Calculated properties

According to r2SCAN+rVV10, the reaction O-H* + Ir(acac)3 → O-Ir(acac)2* + Hacac (Ir(acac)3 = tris(acetylacetonato)iridium) at a full inhibitor layer of (dimethylamino)trimethylsilane (bound by SiMe3(NMe2) + H* → SiC3H9* + C2H7N; 0.7 per nm²) on amorphous SiO₂ with a methylated surface, used as a model of SiOCH, having 2.8 Si-CH₃ and 1.4 OH per square nanometer (1.45 nm² cell) (remark: one patch of a glass that a learned potential made; the slab may have a lower form) has a reacting H-O distance at the transition state (shorter of two) of 1.00 Å, a larger reactive H-O separation at the transition state of 1.45 Å, a shortest of the 3 reacting Ir–O distances at the transition state of 2.03 Å and a longest of 3 reacting Ir–O distances in the TS geometry of 2.72 Å.

At the LAK + Boltzmann transport with a constant relaxation time level, the Ba-Pt-Cd compound BaPtCd₂ (#63) (r2SCAN structure, axes a < c < b) (remark: the same calculation in r2SCAN missed its lab check on Hall coefficients for a constant mean free path; a component's sign depends on the scattering that is assumed; so anisotropic that a polycrystal's value can lie far from the mean) shows an ordinary low-field Hall coefficient R_H for B ∥ a at 295 K (negative for electrons) of 4.01 ×10⁻¹⁰ m³/C, an ordinary low-field Hall coefficient R_H for B ∥ b at 295 K (negative for electrons) of 3.11 ×10⁻¹⁰ m³/C, an initial slope dρ_H/dB of the ordinary Hall resistivity at 295 K for B ∥ c (negative if electron-like) of -0.312 ×10⁻¹⁰ m³/C and a directionally averaged low-field Hall coefficient R_0 at T = 295 K of 2.27 ×10⁻¹⁰ m³/C.

According to r2SCAN ΔSCF on r2SCAN+rVV10 geometries, a surface Ru atom (bonded to 12 Ru; 2.0 Å below the surface's top heavy atom; one of 16 alike) of bare Ru(0001) slab has a Ru 3d5/2 core-electron binding energy (CEBE) from E_F on a scale anchored to one measured line of 280.16 eV, a Ru 3d5/2 core-level shift with respect to the substrate line of 0.17 eV, a ΔBE_initial(Ru 3d5/2) vs. substrate peak of 0.19 eV and a final-state (screening) contribution to the Ru 3d5/2 binding energy shift from the substrate line of -0.02 eV.

At the optB88-vdW//r2SCAN+rVV10 level, the reaction C4H12NSi* + H2O → C4H13NOSi + H* at a full inhibitor layer of bis(dimethylamino)dimethylsilane (bound by SiMe2(NMe2)2 + H* → SiC4H12N* + C2H7N; 3.1 per nm²) on a-Ta₂O₅ with an OH site density of 4.7 sites/nm² (1.27 nm² cell) (remark: r2SCAN+rVV10 missed its lab check on layers' densities and losses; one patch of a glass that a learned potential made; the slab has a lower form) shows an adsorbed-product state energy with respect to the isolated reactants of -0.42 eV, a net reaction energy with reactants and products at infinite separation of 0.84 eV and a desorption energy of the gaseous by-product of 1.26 eV.

At the PBE0-D3(BJ)//ωB97X-D3(BJ) level, the gas-phase dissociation SiH(OEt)2 → Si(OEt)2 + H (remark: not checked against measurements) shows a bond dissociation energy at 0 K of 1.78 eV.

At the HSE06-D3(BJ)//r2SCAN+rVV10 level, the reaction O-H* + GaMe3 → O-GaMe2* + CH4 (GaMe3 = trimethylgallium) on amorphous Al2O3 with 7.2 OH per nm² (1.11 nm² cell) (remark: not checked against measurements; one patch of a glass that a learned potential made; the slab has a lower form) shows an adsorbed-product state energy with respect to the isolated reactants of -2.53 eV, a net reaction energy with reactants and products at infinite separation of -2.31 eV and a desorption energy of the gaseous by-product of 0.23 eV.

At the LAK on r2SCAN geometries level, an In atom (bonded to 6 O; 3.74 Å from the defect) at an O vacancy holding two H (charge 0; as two H on metals; the missing O was bonded to 2 In and 1 Zn; nearest metals In at 2.0 Å, Zn at 2.1 Å, In at 2.1 Å, Zn at 3.6 Å and Zn at 3.6 Å) in low-density amorphous structure of InGaZnO₄ at 5.53 grams per cubic centimetre (remark: such values missed their lab check, which had only other elements; a learned potential made the glass) shows a C_Q (e²qQ/h) of ¹¹⁵In of -174 MHz.

According to PBE0-D3(BJ), the gas-phase reaction Ir(C5Me5)(CO)2 + NH3 → Ir(NH2)(CO)2 + C5Me5H (remark: not checked against measurements) has an enthalpy of reaction at 298 K of 164.3 kJ mol⁻¹ and an entropy of reaction, ΔS_rxn (T = 298 K, P = 1 bar) of 37 J/(mol K).

At the transition-state theory on r2SCAN+rVV10 level, the reaction HfCp(NMe2)3 → C11H22HfN3* + H* (by C-H scission; HfCp(NMe2)3 = (cyclopentadienyl)tris(dimethylamido)hafnium) at a full inhibitor layer of trimethoxy(propyl)silane (bound by Si(nPr)(OMe)3 → SiC5H13O2* + CH2O* + ½ H2; 2.0 per nm²), less one molecule per cell, on bare W(110) (1.48 nm² cell, gas at 10 Pa) (remark: not checked against measurements; assumes that the H is carried off; the reference layer relaxed to a lower form; with estimated vibrations) shows a lg(r_net / s⁻¹) per site, competing pathways excluded, T = 150 °C of 4.1, a lg(r_net / s⁻¹) per site, competing pathways excluded, T = 250 °C of 4.1 and a lg(r_net / s⁻¹) per site, competing pathways excluded, T = 350 °C of 3.8.

According to rev-vdW-DF2 on r2SCAN+rVV10 geometries, the reaction Si-C + HF → Si-F + H-C of one molecule with one Si-C bond in hydrogenated amorphous silicon carbonitride (SiCN:H) with 21% H (modelled as Si46N32C26H28) (lowest found in a search over such bonds) (remark: barely checked against measurements; the glass is a bond-switching model; this glass's gap and easiest reactions may be those of defects; probably about 0.2 eV too low, to judge by coupled cluster on molecules) has an E_TS (vs. free gas + empty glass) of 0.27 eV.

According to r2SCAN+rVV10, the Ru monomer on Mo(110) with a quarter of the first-layer atoms replaced by Si (remark: the added element's arrangement is assumed) has a closest Si separation at the energetically most favourable adsorption site of 2.28 Å, a height h at the preferred adsorption site, above the top atom of the clean surface of 1.40 Å, a QTAIM (Bader) charge at the minimum-energy site of -0.92 e and an absolute value of the Hirshfeld-projected spin moment on the adatom, most stable site of 0.28 μ_B.

At the DFT (r2SCAN) level, interstitial O at the coincidence interface of Al-terminated θ-CuAl2(001) with O-terminated α-quartz SiO2(0001) (most stable interstitial site, one solute atom per 1.08 nm², matched at 3:5 surface cells, rotated by 15°, SiO2 strained by 3.5% and -0.4%) (remark: not checked against measurements; an idealized interface, with no sites tried inside the SiO2; the partner has distorted) shows a segregation energy relative to an interstitial site in bulk CuAl₂ (negative = favourable) of -1.08 eV.

According to PBEsol + Boltzmann transport with a constant mean free path, the Fe-Al compound FeAl₆ (#63) (r2SCAN structure, axes b < a < c) (remark: the same calculation in r2SCAN missed its lab check; a component's sign depends on the scattering that is assumed; so anisotropic that a polycrystal's value can lie far from the mean) has an ordinary low-field Hall coefficient R_H for B ∥ a at 295 K (negative for electrons) of -1.58 ×10⁻¹⁰ m³/C, an ordinary low-field Hall coefficient R_H for B ∥ b at 295 K (negative for electrons) of -6.27 ×10⁻¹⁰ m³/C, an initial slope dρ_H/dB of the ordinary Hall resistivity at 295 K for B ∥ c (negative if electron-like) of 10.7 ×10⁻¹⁰ m³/C and a directionally averaged low-field Hall coefficient R_0 at T = 295 K of 0.952 ×10⁻¹⁰ m³/C.

According to r2SCAN+rVV10, Se-substitutional Ti in freestanding ML 1T-PtSe₂ has a favoured charge state q for E_F in the middle of the gap of 0.00 e.

At the ωB97M-V/SMD//B3LYP-D4 level, the aqueous reaction Si(NH₂)F₂-N(SiH₃)₂ + HF₂⁻ (Si–N scission, SiN_x cluster model) (3 further explicit waters, etchant at 1 mol/L, associative path) (remark: this method missed its lab check) shows an electronic energy of the product complex relative to the isolated reactants of -180.5 kJ mol⁻¹.

At the rev-vdW-DF2 level, SiF₂ adsorbed on the silicon-terminated (021) face of the C49 polymorph of TiSi₂ (a axis shortest, b axis longest) shows a d_min(Si_ads-Si_surf) of 2.38 Å and a r(F–Si) within the adsorbate of 1.61 Å.

According to ωB97M-V//ωB97X-D3(BJ), gaseous ZrF(NH2)⁻ (anion of: amidofluorozirconium) has a 2S+1 (ground state) of 2.

At the PBE0-D3(BJ) level, gaseous Cr(CO)5(SMe2) shows a closest Cr-C separation between the central atom and its ligands of 1.841 Å, a d_max(Cr-C), center to ligand of 1.880 Å, a Cr-S bond distance, center to ligand of 2.405 Å, an IAO charge on the central Cr of 0.28 e and a QTAIM charge on the central Cr of 1.13 e.

According to HSE06 + transition-state theory with a kT/h prefactor, oxygen vacancy near the Si₄O₅N₂/Si(001) interface (0.3 Å into the amorphous Si4O5N2 from interface 1, total charge 0, reaction: Si-Si + HF → Si-F + H-Si) (remark: one path at one site in one model; not checked against measurements) has a log10(k_rev/s⁻¹) with zero-point energy correction at 125 °C of -21.0 and a log10(k_rev/s⁻¹) with zero-point energy correction at 400 °C of -6.9.

At the a collision-limit estimate on ωB97M(2)//PBE0-D3(BJ) level, the gas-phase reaction LaCl3(NHMe2) → LaCl3 + HNMe2 (remark: not checked against measurements) shows a log10 k_∞ (s⁻¹), upper bound, 200 °C of 3.0, a log10 k_∞ (s⁻¹), upper bound, 300 °C of 5.8 and a log10 k_∞ (s⁻¹), upper bound, 400 °C of 7.7.

At the DFT (PBEsol) level, wurtzite Al0.75Sc0.25N with In on 12.5% of the cation sites (stress-free, one quasi-random Al30Sc12In6N48 cell) (remark: not checked against measurements) shows a lattice parameter a of 3.270 Å and a c of 5.110 Å.

According to LAK on r2SCAN geometries, an O atom (neighbours Ga at 1.87 Å (which has 4 O), Zn at 2.10 Å (4 O), In at 2.26 Å (5 O), In at 2.30 Å (4 O); 2.08 Å from the defect) at an O vacancy (charge +1; the missing O was bonded to 2 In and 1 Ga; nearest metals In at 1.7 Å, In at 2.1 Å, Ga at 2.1 Å, Ga at 3.2 Å and Zn at 3.4 Å) in amorphous In-Ga-Zn oxide (In:Ga:Zn = 2:1:2) (remark: a learned potential made the glass; it may ionize in a larger cell; this form is never the stable one in HSE06) has a local s spin magnetization inside the PAW sphere of 0.007 electrons and an α minus β p-electron population in the atom's PAW sphere of 0.059 electrons.

At the rev-vdW-DF2 level, H loss from adsorbed MoO(NH₂)Cl₃ to give MoO(NH)Cl₃* and H* on β-Mo₂N(001) with Mo/N termination (remark: this method puts whole depositions too far uphill) shows an energy of reaction with all species adsorbed separately of 0.24 eV.

At the transition-state theory on rev-vdW-DF2//r2SCAN+rVV10 level, the reaction MoCl5 → MoCl4* + Cl* at a full inhibitor layer of bis(dimethylamino)dimethylsilane (bound by SiMe2(NMe2)2 + H* → SiC4H12N* + C2H7N; 1.9 per nm²) on Ru(0001) surface covered by disordered RuO₂ with 3.8 OH/nm² (Ru native-oxide model) (1.57 nm² cell, gas at 10 Pa) (remark: not checked against measurements; from a constrained structure, not a true saddle; its electronic state is in doubt; one patch of a glass that a learned potential made; other bonds change too; the adsorbed precursor is ionized, so this holds only at about one per cell; with estimated vibrations) shows a log10 of the forward turnover frequency in s⁻¹ at 400 °C, neglecting the reverse reaction of 4.1.

At the rev-vdW-DF2 level, CH₄ adsorbed on Si-terminated PtSi(011) (axes b < a < c) (remark: this method missed its lab check on binding energies) shows a Gibbs adsorption energy within the harmonic approximation at 200 °C and 10 Pa of 0.68 eV, a Gibbs adsorption energy within the harmonic approximation at 300 °C and 10 Pa of 0.84 eV and a Gibbs adsorption energy within the harmonic approximation at 400 °C and 10 Pa of 0.99 eV.

According to one-shot HSE06 on r2SCAN+rVV10 orbitals and geometries, an unsupported 8-cation-layer ZrO₂ (1̄01) slab cleaved from the monoclinic P21/c phase (with 2 × (O replaced by 2 F) on each face per 35 Å² cell) (remark: not checked against measurements) has an E_surf (mean of both faces, relative to the crystal and free HF and H2O at 0 K) of -0.50 J/m², an E_form referenced to monoclinic P21/c bulk and free molecular HF and H₂O at 0 K of -137.4 meV per cation, a surface reaction energy for HF on the bare film, per O swapped for 2 F with H₂O eliminated (negative if downhill) of -2.059 eV and an IP − IP_bare (each from the bulk valence band edge and averaged over both faces) of 1.88 eV.

At the rev-vdW-DF2 level, the elementary step SiH₃I* + * → SiH₃* + I* on CoSi₂(111) with Si termination shows a breaking Si-I bond distance at the TS of 2.73 Å, a ν_imag of the transition state (magnitude, slab frozen) of 174 cm-1, a transition-state net Bader charge of the adsorbate of -0.05 e and a ZPE correction to the forward barrier of -0.03 eV.

According to HSE06 (partly with r2SCAN force constants) + 3- and 4-phonon and isotope scattering, β-silicon nitride (remark: not checked against measurements; this method makes the pure crystal's conductivity far too high) has a mode-averaged phonon scattering rate at 300 K for a frequency of 2 THz of 6.1 ns⁻¹, a mode-averaged phonon scattering rate at 300 K for a frequency of 3 THz of 13 ns⁻¹, a mode-averaged phonon scattering rate at 300 K for a frequency of 4 THz of 17 ns⁻¹, a mode-averaged phonon scattering rate at 300 K for a frequency of 6 THz of 38 ns⁻¹, a mode-averaged phonon scattering rate at 300 K for a frequency of 8 THz of 53 ns⁻¹ and a mode-averaged phonon scattering rate at 300 K for a frequency of 12 THz of 86 ns⁻¹.

According to ωB97M-V//ωB97X-D3(BJ), MoF₄Cl⁻ formation by electron attachment to gas-phase MoF₅Cl with loss of a neutral fluorine atom (remark: not checked against measurements) has a thermodynamic threshold (T = 0 K) of -0.50 eV.

According to ωB97M-V//ωB97X-D3(BJ), gaseous HfH2 (name: hafnium dihydride) (remark: spin-contaminated) has a ΔE_elec(triplet − singlet) of 0.33 eV.

According to r2SCAN + T-matrix and Boltzmann transport, an interstitial hydrogen atom in wurtzite gallium nitride (charge +1, no free-carrier scattering, 1e20 defects/cm³) (remark: this method missed its lab check on dopants that give free carriers; the defect's scattering is probably a little low; rough, as an atom is too loosely held to be harmonic) has a mean phonon scattering rate at 1 THz due solely to defect-induced IFC changes of 0.55 ns⁻¹, a mean phonon scattering rate at 1.5 THz due solely to defect-induced IFC changes of 3.9 ns⁻¹, a mean phonon scattering rate at 2 THz due solely to defect-induced IFC changes of 23 ns⁻¹, a mean phonon scattering rate at 3 THz due solely to defect-induced IFC changes of 180 ns⁻¹, a mean phonon scattering rate at 4 THz due solely to defect-induced IFC changes of 68 ns⁻¹ and a mean phonon scattering rate at 6 THz due solely to defect-induced IFC changes of 54 ns⁻¹.

At the RPBE on r2SCAN geometries level, glide on (001) with slip vector 1/2[110] in hafnium nitride (#225) (remark: not checked against measurements) shows an unstable stacking fault energy γ_usf with relaxation only normal to the slip plane of 2154 mJ/m².